Calculated properties

Ag$_{2}$ZnGa$_{2}$S$_{5}$ (Cm) was studied in WC, where its m$_{e}$* equals 0.15 m_0. Within OFR2, BaPbO2 (P4/mmm) is found to have a m$_{e}$* of 0.17 m_0. BaSrTi2O6 (R3m) was studied in PBEsol, where its m$_{e}$* equals 0.76 m_0. NaBiS2 (R3m) was studied in WC, where its m$_{e}$* equals 0.22 m_0. pyrochlore Bi2Sn2O7 (Fd-3m) (-2% biaxial strain in the (110) plane) was studied in r2SCAN, where its m$_{e}$* equals 0.39 m_0. C6H12N3OP (R3m) (at 8 GPa) was studied in HSE06+D3, where its m$_{e}$* equals 0.88 m_0. MgHg$_{3}$S$_{4}$ (P$\bar{4}$3m) was studied in HISS, where its m$_{e}$* equals 0.15 m_0. AgZnPO4 (I-4) was studied in r2SCAN, where its m$_{e}$* equals 0.45 m_0. Within PBEsol, NaHg$_{2}$GaS$_{4}$ (I$\bar{4}$2m) is found to have a m$_{e}$* of 0.12 m_0. Sn2NiF6 (P-3) (spins ferromagnetic) was studied in r2SCAN, where its m$_{e}$* equals 2.12 m_0. MgHgZn2Te4 (Aem2) was studied in PBEsol, where its m$_{e}$* equals 0.07 m_0. Within PBEsol, CaCu2Se2 (P-3m1) is found to have a m$_{e}$* of 0.10 m_0.